Na3Cr4F12 in R-3 by r²SCAN+U => electron effective mass mn* (density of states) 4.8 m_e, Nc at room temperature 2.7e+20 per cm³, CB1–CB2 separation within the CBM spin channel 0.00 eV, absolute energy difference between the majority- and minority-spin conduction band edges 1.42 eV, effective mass of a hole (m*h) 3.9 m_e, hole DOS effective mass 5.2 m_e
VScSbO6 in C2/c, #15 by r²SCAN+U => electron effective mass mn* (density of states) 4.7 m_e, Nc at room temperature 2.6e+20 per cm³, CB1–CB2 separation within the CBM spin channel 0.00 eV, absolute energy difference between the majority- and minority-spin conduction band edges 0.66 eV, effective mass of a hole (m*h) 7.7 m_e, hole DOS effective mass 6.4 m_e
Ni3Sr2F10 in C2/m, #12 by r²SCAN+U => electron effective mass mn* (density of states) 13 m_e, Nc at room temperature 1.2e+21 per cm³, CB1–CB2 separation within the CBM spin channel 0.01 eV, effective mass of a hole (m*h) 21 m_e, hole DOS effective mass 18 m_e, valence-band effective DOS at room temperature 1.9e+21 per cm³
PdTl2LiF6 in I4/mmm, #139 by r2SCAN => electron effective mass mn* (density of states) 2.0 m_e, Nc at room temperature 7.1e+19 per cm³, CB1–CB2 separation within the CBM spin channel 0.54 eV, effective mass of a hole (m*h) 20 m_e, hole DOS effective mass 17 m_e, valence-band effective DOS at room temperature 1.8e+21 per cm³